Calculated properties

When Sc₂NiGa (space group P4/mmm) is calculated with vdW-DF, the calculated E_g is 0.00 eV. We ran PET-OMAD-S (machine-learned potential) on KHgS (space group C2/m) and found that its polycrystalline shear modulus in the Voigt-Reuss-Hill approximation is 10.08 GPa, its Young's modulus E in the Hill approximation is 27.13 GPa, its Voigt-Reuss-Hill Poisson ratio ν_VRH is 0.346, its longitudinal sound velocity v_l (polycrystalline) is 2.790 km/s, its S-wave velocity of the polycrystalline material is 1.355 km/s and its Debye temperature (elastic) is 150.4 K. When Al substituting for Ga in CaPtPdGa2 (space group I-4m2) (1 in 10) is calculated with PBEsol, the energy of substitution is -0.09 eV. When a (110) film of Hf₂Pt₃Pd (~7 Å thick, outermost Pd replaced by Rh) is calculated with r2SCAN, the D(E) averaged from about 0.2 eV below to about 0.2 eV above E_F is 0.695 states/eV per atom.